DFT results

When the elementary step hfac* → CF2C(O)CHC(CF3)O* + F* over Ru(0001) (hfac: hexafluoroacetylacetonate) is calculated with r²SCAN+rVV10//rev-vdW-DF2 (remark: the same calculation in rev-vdW-DF2 missed its lab check), the barrier height from the adsorbed reactant to the transition state is 0.77 eV.
When the gas-phase dissociation SiHFCl2 → SiFCl2 + H is calculated with r²SCAN-D4//ωB97X-D3(BJ) (remark: not checked against measurements), the bond dissociation energy at 0 K is 3.79 eV.
When the reaction Si-H* + PH3 → Si-PH2* + H2 on H-terminated Si0.5Ge0.5(100)-(2×1) (one H per dimer atom) (1.22 nm² cell) is calculated with r²SCAN+rVV10 (remark: this method missed its lab check on barriers; one random arrangement of the alloy), the energy barrier with respect to the adsorbed state is 2.08 eV and the energy of the transition state with respect to the separated reactants is 1.86 eV.
When a Zr-for-Al substitution in 2H-aluminum nitride is calculated with DFT (r2SCAN), the shortest Zr–N bond length, q = 0 is 2.06 Å, the magnitude of the Zr displacement from its lattice site for defect charge 0 is 0.23 Å, the shortest Zr–N bond length, q = -1 is 2.15 Å and the magnitude of the Zr displacement from its lattice site for defect charge -1 is 0.38 Å.
When the reaction Hf(NMe2)4 → Hf(NMe2)3* + NMe2* (Hf(NMe2)4 = tetrakis(dimethylamido)hafnium) at a full inhibitor layer of butyl(dimethylamino)dimethylsilane (bound by SiMe2(nBu)(NMe2) → SiC8H20N* + ½ H2; 1.3 per nm²) on bare copper(111) (1.48 nm² cell, gas at 10 Pa) is calculated with transition-state theory on optB88-vdW//r²SCAN+rVV10 (remark: not checked against measurements; an unconfirmed saddle; the inhibitors move aside, over an unknown barrier; with estimated vibrations), the log10(k/s⁻¹) from the adsorbed state at 250 °C is -1.5.
When an O atom (bonded to 2 In and 1 Zn; 2.89 Å from the defect) at an O vacancy holding one H (charge +1; as H on metal; the missing O was bonded to 3 In; nearest metals In at 2.1 Å, In at 2.3 Å, In at 2.6 Å, In at 2.9 Å and In at 3.3 Å) in amorphous 5:1:6 indium-gallium-zinc oxide is calculated with HSE06 on r²SCAN geometries (remark: such values missed their lab check; a learned potential made the glass), the ¹⁷O quadrupolar coupling constant C_Q is 5.09 MHz.
When a vacancy of Si next to interstitial Li in diamond cubic Si [Fd-3m] (charge +1, spin 1, about Cs symmetry, nucleus: Si with 3 Si at 2.35 to 2.36 Å, 3.97 Å from the atom with the most spin) is calculated with PBEsol on HSE06 geometries (remark: rough, as it's sensitive to the k-mesh; the isotropic part lacks core polarization), the isotropic HFCC of ²⁹Si is -1.93 MHz and the axial component b of the ²⁹Si hyperfine tensor (A∥ = a + 2b) is 1.64 MHz.
When In9 Pt13 [C2/m] (r2SCAN structure, axes b < c < a) is calculated with LAK + Boltzmann transport with a constant mean free path (remark: not checked against measurements), the transverse Lorentz-force magnetoresistance Δρ/ρ (mean over three axes, B × MFP = 100 T nm) is 4.1 %, the transverse Lorentz-force magnetoresistance Δρ/ρ (mean over three axes, B × MFP = 1000 T nm) is 84 %, the three-axis-averaged longitudinal orbital magnetoresistance at Bλ = 100 T·nm is 2.2 % and the three-axis-averaged longitudinal orbital magnetoresistance at Bλ = 1000 T·nm is 32 %.
When the reaction O(surface) + F2(g) → 2 F(surface) + 1/2 O2(g) on initially clean, siloxane-terminated α-quartz SiO2(0001) with 2.8 O/nm² replaced by F (2 F per O) (1.44 nm² cell) is calculated with r²SCAN+rVV10 (remark: not checked against measurements; a rebuilt layer, which a real surface needn't reach), the mean reaction energy between zero coverage and this coverage is -4.49 eV.
We ran optB88-vdW//rev-vdW-DF2 on the reaction Sc(acac)3(g) + 3 [AlH(CH3)2]2(g) → Al3Sc(s) + 3 Al(acac)(CH3)2(g) + 6 CH4(g) (acac: acetylacetonate) (remark: this method missed its lab check, putting depositions too far uphill) and found that its ΔE_rxn (electronic) is -3.40 eV, its Gibbs reaction energy at 200 °C, all gases at 1 bar each is -5.61 eV, its Gibbs reaction energy at 300 °C, all gases at 1 bar each is -6.14 eV and its Gibbs reaction energy at 400 °C, all gases at 1 bar each is -6.64 eV.
We ran r²SCAN+rVV10//rev-vdW-DF2 on O2* cracking to 2 atomic O* on a NiAl(110) slab with an Al/Ni mixed termination (remark: the same calculation in rev-vdW-DF2 missed its lab check; it probably has a faster way to split; no saddle, as the path falls straight to the products; a reactant or product has no intact minimum) and found that its apparent activation energy along the proposed path, relative to the reactant in the gas phase is -1.71 eV.
We ran r²SCAN+rVV10 on the etch reaction NiCl2(s) + NMe3(g) → NiCl2(NMe3)(g) of bulk solid phase of NiCl2 [R-3m] and found that its overall reaction energy, normalised to the number of atoms removed is 1.13 eV.